r2SCAN meta-GGA gives GaNi (P2_13, no. 198) a crystal density of 8.72 g/cm³, an E_hull (compound itself excluded from the hull) of 7 meV atom⁻¹, an atomization energy per atom of 4.14 eV atom⁻¹ and a density of states at the Fermi energy of 0.34 per eV per atom.
Experimentally, Mn3B4 (Immm) has a resistivity of 62 μΩ cm (293 K). phonons alone in PBEsol, with the spins held in order, at 300 K gives Mn3B4 (Immm, no. 71) an electron MFP for e-ph scattering ℓe-ph(300 K) of 3.2 nm and a phonon-limited electrical resistivity at 300 K of 33.83 uOhm cm.
r2SCAN meta-GGA predicts that ZrBi2Cs2O6 (R-3m, no. 166) has a high-frequency dielectric constant of 3.92, a lowest optical phonon frequency of -53 1/cm, a maximum phonon frequency ω_max at Γ (with NAC) of 655 1/cm, a largest principal refractive index of 2.07 and a maximum principal value of the zirconium Born effective charge tensor of 6.56 e.
r2SCAN meta-GGA gives PtSrLi4 (P6/mmm, no. 191) a maximum phonon frequency ω_max at the Gamma point (no NAC) of 459 1/cm, a lowest optical phonon frequency of 53 1/cm and a frequency ω for in-phase motion of strontium and its periodic copies of 76 1/cm.
r²SCAN, from the optical spectrum gives Cu8Li15As6 (R-3m, no. 166) (wavelength: 633, thickness: 10) a Drude plasma frequency of 1.96 eV.
HSE06 hybrid DFT predicts that Zn4RbAsP2 (P4/mmm, no. 123) has a formation energy per atom of -0.38 eV atom⁻¹.
r2SCAN meta-GGA predicts that TlBa5Ge2 (I4/mcm, no. 140) has a crystal density of 5.23 g/cm³, an E_hull (compound itself excluded from the hull) of 25 meV atom⁻¹, an atomization energy per atom of 3.09 eV atom⁻¹ and a density of states at the Fermi energy of 0.39 per eV per atom.
a learned potential, quasi-harmonic to first order, on a structure that the potential relaxed and DFT didn't predicts that Pd7Ca4Ge6 (Im-3m, no. 229) has a mean linear thermal expansivity at 300 K calculated with a machine-learned force field (MLFF) of 16.3 ×10⁻⁶ K⁻¹, a MLIP-predicted mean CLTE, 300 K to 1000 K of 16.8 ×10⁻⁶ K⁻¹, a mean Grüneisen constant at 300 K using a machine-learned force field of 1.97, a (∂P/∂T)_V at 300 K from a machine-learned interatomic potential of 4.31 MPa/K, a linear thermal expansion coefficient along the a axis at 300 K from a machine-learning potential of 16.3 ×10⁻⁶ K⁻¹ and a linear thermal expansion coefficient along the b axis at 300 K from a machine-learned potential of 16.3 ×10⁻⁶ K⁻¹.
GW (G₀W₀@r²SCAN) predicts that RbTaO2(OH)2 (P31m) has a calculated energy gap of 5.62 eV.
r²SCAN, from the Fermi surface gives ReHfScC3 (P-6m2, no. 187) a mean plasma frequency of 2.21 eV.
linear response in PBEsol gives SnRuScLi (F-43m, no. 216) an electron-phonon coupling constant λ of 0.49.
r²SCAN+rVV10 predicts that MgLiI (Cmcm, no. 63) has a crystal density of 3.21 g/cm³, an atomization energy per atom of 2.37 eV atom⁻¹ and a density of states at the Fermi energy of 0.208 per eV per atom.
r2SCAN meta-GGA gives arsenopyrite-type RuSbTe a largest principal effective mass of holes of 1.57 mₑ, an energy separation between the highest and second-highest valence bands at the VBM k-point of 0.47 eV, a closest approach in energy of the next band to the lowest conduction band in the vicinity of the CBM of 0.16 eV, a closest approach in energy of the top valence band to the next lower band around the VBM of 0.26 eV and an electron Fermi surface complexity factor (r2SCAN) of 1.8.
r²SCAN+rVV10 gives HgAsS3 (P-1, no. 2) a formation energy per atom of -0.13 eV atom⁻¹.
r2SCAN meta-GGA predicts that Zr2MgCaN4 (R3m, no. 160) has a cell volume per atom of 13.1 Å^3/atom.
DFT (PBEsol) gives AcC6 (P6/mmm, no. 191) a formation energy per atom of -0.13 eV atom⁻¹.
r2SCAN meta-GGA gives CdRbSb (P2_13, no. 198) a frequency shift per unit pressure of the highest Gamma-point phonon of 11.03 cm⁻¹ per GPa, a −∂ln ω/∂ln V of the highest-frequency phonon at Γ of 1.65, a Raman pressure coefficient ∂ω/∂p (highest-frequency Raman line) of 11.03 cm⁻¹ per GPa, a γ_min for Γ-point modes with ω > 50 cm⁻¹ of -0.45, a bulk modulus under hydrostatic pressure of 22 GPa and a maximum phonon frequency ω_max at the Gamma point (no NAC) of 148 1/cm.
r2SCAN meta-GGA predicts that AlNaSiO4 (P1, no. 1) has a high-frequency dielectric constant of 2.25.
r2SCAN meta-GGA gives Cu3Pd4Li3 (P-6m2, no. 187) a magnetic moment per atom of 0.00 μB per atom.
When KNO3 (niter, Pnma) is measured, the formation enthalpy is -494.5 kJ/mol (298 K). r2SCAN meta-GGA gives KNO3 (C2/m) a formation energy per atom of -1.05 eV atom⁻¹.
r2SCAN meta-GGA gives Ti2HfLi6N6 (P-3, no. 147) a conduction-band effective mass of 1.04 mₑ.
DFT (PBEsol) gives Th4SbTe3 (Pm-3m, no. 221) a magnetic moment per atom of 0.00 μB per atom.
DD-r²SCANH with spin-orbit coupling predicts that Ti2PbBaO6 (Amm2, no. 38) has a calculated energy gap of 4.05 eV.
r2SCAN meta-GGA predicts that TaTc2Si (Fm-3m) has a crystal density of 11.63 g/cm³, an E_hull (compound itself excluded from the hull) of 15 meV atom⁻¹, an atomization energy per atom of 6.82 eV atom⁻¹ and a density of states at the Fermi energy of 0.56 per eV per atom.
HSE06 hybrid DFT predicts that TiCaN2 (Pmmn, no. 59) has a magnetic moment per atom of 0.00 μB per atom.
r²SCAN+rVV10 predicts that CdHg2 (I4/mmm, no. 139) has a crystal density of 12.45 g/cm³, an E_hull (compound itself excluded from the hull) of 0 meV atom⁻¹, an atomization energy per atom of 0.95 eV atom⁻¹ and a density of states at the Fermi energy of 0.27 per eV per atom.
r²SCAN+rVV10 gives Te7O12F4 (P1, no. 1) a crystal density of 5.34 g/cm³, an E_hull (compound itself excluded from the hull) of 49 meV atom⁻¹ and an atomization energy per atom of 3.75 eV atom⁻¹.
Boltzmann equation in PET-MAD, on a structure that the potential relaxed and DFT didn't gives Cu3K3P2 (R-3m, no. 166) (temperature: 300) a coherence (tunnelling) conductivity normalised to total κL at 300 K (BTE, MLIP force constants) of 17 %, a 4-phonon scattering normalised by total scattering for heat-transporting modes at 300 K (phonon Boltzmann equation, MLFF) of 27 % and a cutoff MFP giving half of the total lattice thermal conductivity at 300 K by the BTE with a machine-learned force field of 9.4 nm.
Boltzmann equation in PET-MAD, on a structure that the potential relaxed and DFT didn't gives IrKS2 (R-3m, no. 166) (temperature: 300) a Tr(κL)/3 at 300 K (BTE, ML interatomic potential) of 14.81 W/mK, a largest eigenvalue of the κl tensor at 300 K (MLIP + BTE) of 20.59 W/mK, a lattice thermal conductivity along the least conductive direction at 300 K (BTE, machine-learned potential) of 3.25 W/mK, a ratio of κL along the most conductive direction to that along the least conductive at 300 K (Boltzmann transport, ML interatomic potential) of 6.34, a directionally averaged lattice thermal conductivity κL of the isotopically pure crystal at 300 K from the phonon BTE with an ML potential of 15.04 W/mK and an average phonon broadening relative to mode frequency at 300 K from the BTE with a machine-learning force field of 0.9 %.
r²SCAN, for the best-conducting or the mean polarisation predicts that Bi2CdSr (I4/mmm, no. 139) has an Epl of the lowest plasmon mode (best-conducting or average polarization) of 11.73 eV.
r²SCAN+rVV10 predicts that cubic barium zirconate has a largest principal effective mass of holes of 2.00 mₑ, an energy separation between the highest and second-highest valence bands at the VBM k-point of 0.00 eV, a closest approach in energy of the next band to the lowest conduction band in the vicinity of the CBM of 0.00 eV and a closest approach in energy of the top valence band to the next lower band around the VBM of 0.00 eV.
r2SCAN meta-GGA predicts that SrC4O4 (strontium squarate) (P4/m, no. 83) has a formation energy per atom of -1.20 eV atom⁻¹.